With r²SCAN, we obtain for a (001)-oriented surface of PtBiS (P2$_1$3) (slab thickness = 12.6 Å) an electron work function of 4.60 eV.